Simulation summary

monoclinic SrGe2I3Br3 (Cm, no. 8) was studied in MS2 (remark: doubtful: it includes the strain energy of another functional's geometry), where its alloy formation enthalpy from the C2/m parent compounds SrGe2Br6 and SrGe2I6 equals 1.871 meV atom⁻¹.